Q: What does rev-vdW-DF2 give for the reaction Al(N(CH$_{3}$)$_{2}$)2(Cp)* → Al(N(CH$_{3}$)$_{2}$)2* + (Cp)* on Al-terminated NiAl(100) (remark: this method missed its lab check)?
A: The E$_{TS}$ − E(gas-phase reactant) is -3.21 eV.

Q: What does r2SCAN-D4//ωB97X-D3(BJ) give for the gas-phase reaction ScH$_{2}$Cl + H$_{2}$ → ScH$_{3}$ + HCl (remark: the same calculation in ωB97M-V missed its lab check on transition metals' reaction enthalpies)?
A: The enthalpy of reaction at 298 K is 230.2 kJ mol⁻¹.

Task: estimate the rev-vdW-DF2 result for SiH$_{3}$Cl adsorbate on RuSi(110) in the CsCl structure, terminated by both Ru and Si, carrying 12.3 preadsorbed F per nm² (surface cell area 0.97 nm²) (remark: the surface itself rearranges; the layer rearranges into a lower form than its reference; an adsorbed state may be short-lived; it may split as it lands; the layer has a lower arrangement that the search missed; may include a further rebuilding of the surface).
Answer: d$_{min}$(Si–Ru), adsorbate Si to surface Ru 2.98 angstrom, d$_{min}$(H–Ru), adsorbate H to surface Ru 1.79 angstrom, longest Si-H bond length in the adsorbate 1.57 angstrom and intra-adsorbate Si–Cl bond length 2.04 angstrom

Task: estimate the G0W0@ωB97X-D3(BJ)//ωB97X-D3(BJ) result for gaseous Te(tBu)Cl (name: (tert-butyl)chlorotellurium) (remark: not checked against measurements).
Answer: ionization energy of occupied level 14, counted from the highest, degenerate levels grouped 24.9 eV and ionization energy of occupied level 15, counted from the highest, degenerate levels grouped 25.8 eV

Q: What does LAK on r2SCAN geometries give for an O atom (bonded to 3 In; 3.51 Å from the defect) at an O vacancy holding one H (charge -1; as H on metal; the missing O was bonded to 3 In; nearest metals In at 1.9 Å, In at 2.0 Å, In at 3.4 Å, In at 3.5 Å and Zn at 3.5 Å) in amorphous InZnO_x (In/Zn = 5/1) (remark: such values missed their lab check; a learned potential made the glass; it may ionize in a larger cell; metals trap two of the electrons, and in HSE06 such forms are almost never as stable as charge +1)?
A: The C_Q(¹⁷O) is 2.71 MHz.

Q: What does r2SCAN ΔSCF give for a Hf atom (bonded to 7 O at 2.15 to 2.28 Å and 1 N at 2.19 Å; bonded to the added N; 3.1 Å into the monoclinic HfO2(010) from the electrode's outer plane) at N on O's site (2.1 Å into the monoclinic HfO2(010) from the electrode's outer plane) in a stack of monoclinic HfO2(010) between TiN(001) electrodes with 3.7 more O per nm² (remark: atoms' shifts narrowly missed their lab check; one small model of the interface; without the defect, a final state screened by an electron from the metal, up to 1 eV under the poorly screened one; the frozen core made Hf's shifts 21% too large in test molecules)?
A: The defect-induced shift in the Hf 4f binding energy of the same atom is -0.21 eV.

Task: estimate the r2SCAN+rVV10 result for the reaction Ge-S + H2 → Ge-H + H-S of one molecule with one Ge-S bond in amorphous GeS2 (at one 2.25 Å bond picked for a low transition state, with the attacked Ge bonded to 4 S, and the leaving S to 2 Ge at an angle of 104° to the bond, with the molecule beside it, before it reacts) (remark: a learned potential made the glass; other bonds change too; the molecule is no longer intact at the start).
Answer: partial charge of the attacked germanium from Bader analysis 1.36 e, q$_{Bader}$(leaving S) -0.70 e, Bader effective charge of the attacking H atom from the molecule 0.00 e and net atomic charge of the transferred H from Bader analysis -0.01 e

Task: estimate the RPBE on r2SCAN geometries result for In on Os's site in OsAl (Pm-3m) (remark: not checked against measurements).
Answer: solution energy of In relative to bulk In and bulk Os 1.34 eV